r2SCAN gives hexagonal Nb$_4$SiGeC$_2$ in P-6m2 a cell volume per atom of 14.1 Å3/atom.
LDA predicts that TaW3 in Immm has a cell volume per atom of 15.7 Å3/atom.
r2SCAN gives InGaPBi in P3m1 a cell volume per atom of 28.6 Å3/atom.
PET-OMat-S (machine-learned potential) predicts that orthorhombic GeTa$_3$C$_3$Sn in Amm2 has a cell volume per atom of 17.2 Å3/atom.